{"formula": "Hf1 Mg2 Sc5", "sg": "No. 139", "xc": "r²SCAN", "resistivity times mean free path along worst axis [×10⁻¹⁶ Ω m²]": 43.7}
{"formula": "ZrTaOs", "sg": "Imma", "xc": "r²SCAN", "resistivity times mean free path along worst axis [×10⁻¹⁶ Ω m²]": 18.2}
{"formula": "Al3 Cu1 Y1", "sg": "No. 107", "xc": "r²SCAN", "resistivity times mean free path along worst axis [×10⁻¹⁶ Ω m²]": 22.3}
{"formula": "Au4 In1 Sr3", "sg": "No. 71", "xc": "r²SCAN", "resistivity times mean free path along worst axis [×10⁻¹⁶ Ω m²]": 43.2}
{"formula": "Pt1 Si1 Tb1", "sg": "No. 62", "xc": "r²SCAN", "resistivity times mean free path along worst axis [×10⁻¹⁶ Ω m²]": 24.4}
{"formula": "As2 Co1 Ni1", "sg": "No. 164", "xc": "r²SCAN", "resistivity times mean free path along worst axis [×10⁻¹⁶ Ω m²]": 11.3}
{"formula": "K4LiPa3Se8", "sg": "R-3m", "xc": "r2SCAN+rVV10", "resistivity times mean free path along worst axis [×10⁻¹⁶ Ω m²]": 647, "spin polarisation of current [%]": 100}
{"formula": "B2 Fe5 Hf2 Nb1", "sg": "No. 127", "xc": "r²SCAN", "resistivity times mean free path along worst axis [×10⁻¹⁶ Ω m²]": 48.8, "spin polarisation of current [%]": 1}
{"formula": "Ba1 Ga1 Pt1 Zn2", "sg": "No. 44", "xc": "r²SCAN", "resistivity times mean free path along worst axis [×10⁻¹⁶ Ω m²]": 33.3}
{"formula": "Cu1 Ge2 Hf2", "sg": "No. 12", "xc": "r²SCAN", "resistivity times mean free path along worst axis [×10⁻¹⁶ Ω m²]": 21.9}
{"formula": "Cr3 Si2 V3", "sg": "No. 25", "xc": "r²SCAN", "resistivity times mean free path along worst axis [×10⁻¹⁶ Ω m²]": 28.5}
{"formula": "Y4RhIr", "sg": "C2/c", "xc": "r²SCAN", "resistivity times mean free path along worst axis [×10⁻¹⁶ Ω m²]": 40.1, "spin polarisation of current [%]": 4}
{"formula": "Pr2Re3B6", "sg": "C2/c", "xc": "r²SCAN", "resistivity times mean free path along worst axis [×10⁻¹⁶ Ω m²]": 38.9}
{"formula": "U3Ta2NbC6", "sg": "C2/m", "xc": "r²SCAN", "resistivity times mean free path along worst axis [×10⁻¹⁶ Ω m²]": 30.8}
{"formula": "Ga2 Hg2 I7", "sg": "No. 1", "xc": "r2SCAN+rVV10", "resistivity times mean free path along worst axis [×10⁻¹⁶ Ω m²]": 622}
{"formula": "Al4 Pd6 Sr1", "sg": "No. 187", "xc": "r²SCAN", "resistivity times mean free path along worst axis [×10⁻¹⁶ Ω m²]": 20.5}
{"formula": "Ni7 Pd5", "sg": "No. 12", "xc": "r²SCAN", "resistivity times mean free path along worst axis [×10⁻¹⁶ Ω m²]": 14.5, "spin polarisation of current [%]": 55}
{"formula": "Au6 Hf2 Pt1", "sg": "No. 12", "xc": "r²SCAN", "resistivity times mean free path along worst axis [×10⁻¹⁶ Ω m²]": 31.0}
{"formula": "SrMgAg2Al2", "sg": "P-3m1", "xc": "r²SCAN", "resistivity times mean free path along worst axis [×10⁻¹⁶ Ω m²]": 60.7}
{"formula": "Pt3 Si1 Sr4", "sg": "No. 25", "xc": "r²SCAN", "resistivity times mean free path along worst axis [×10⁻¹⁶ Ω m²]": 121}
{"formula": "O2 Pb1 Y2", "sg": "No. 139", "xc": "r²SCAN", "resistivity times mean free path along worst axis [×10⁻¹⁶ Ω m²]": 640}
{"formula": "Fe4 V3 Zn1", "sg": "No. 166", "xc": "r²SCAN", "resistivity times mean free path along worst axis [×10⁻¹⁶ Ω m²]": 14.7, "spin polarisation of current [%]": 39}
{"formula": "Ge1 Ni1 Si2 Sr1", "sg": "No. 107", "xc": "r²SCAN", "resistivity times mean free path along worst axis [×10⁻¹⁶ Ω m²]": 23.5}
{"formula": "Ge4 Ir3", "sg": "No. 62", "xc": "r²SCAN", "resistivity times mean free path along worst axis [×10⁻¹⁶ Ω m²]": 110}
{"formula": "Ba1 Ca1 Ga1 Pt1", "sg": "No. 38", "xc": "r²SCAN", "resistivity times mean free path along worst axis [×10⁻¹⁶ Ω m²]": 45.0}
{"formula": "Ca2 Ru1 Sn2", "sg": "No. 12", "xc": "r²SCAN", "resistivity times mean free path along worst axis [×10⁻¹⁶ Ω m²]": 39.4}
{"formula": "Au4 In2 La1 Sc1", "sg": "No. 166", "xc": "r²SCAN", "resistivity times mean free path along worst axis [×10⁻¹⁶ Ω m²]": 15.8}
{"formula": "Ce2ReC2", "sg": "Pnma", "xc": "r²SCAN", "resistivity times mean free path along worst axis [×10⁻¹⁶ Ω m²]": 76.0}
{"formula": "As1 Ge2 Te3 Y6", "sg": "No. 12", "xc": "r2SCAN+rVV10", "resistivity times mean free path along worst axis [×10⁻¹⁶ Ω m²]": 46.7}
{"formula": "Ag2 Al2 Ca1 Cu1", "sg": "No. 65", "xc": "r²SCAN", "resistivity times mean free path along worst axis [×10⁻¹⁶ Ω m²]": 21.7}
{"formula": "Fe2 Y3", "sg": "No. 127", "xc": "r²SCAN", "resistivity times mean free path along worst axis [×10⁻¹⁶ Ω m²]": 28.3, "spin polarisation of current [%]": 4}
{"formula": "Rh2As", "sg": "Pnma", "xc": "r²SCAN", "resistivity times mean free path along worst axis [×10⁻¹⁶ Ω m²]": 22.2}